Simulation summary

Calculations on an O atom (bonded to 1 In, 1 Ga and 1 Zn; 2.65 Å from the defect) at an O vacancy holding two H (charge +2; as one H on metal and a hydroxyl; the missing O was bonded to 1 In, 1 Ga and 2 Zn; nearest metals Ga at 1.9 Å, Zn at 2.1 Å, Zn at 2.5 Å, In at 2.6 Å and Ga at 3.5 Å) in non-crystalline InGaZnO$_{4}$ formed by cooling at 3 kelvin per picosecond with r²SCAN (remark: not checked against measurements; a learned potential made the glass; includes a lasting rearrangement of the glass; without the cell's charged background, about 0.2 eV higher per unit of positive charge; with the core hole its sign may differ) yield an initial-state O 1s core-level binding energy shift relative to the O average in the defect-free film of 0.17 eV and an initial-state ΔBE(O 1s) vs. the same atom without the defect of 0.40 eV.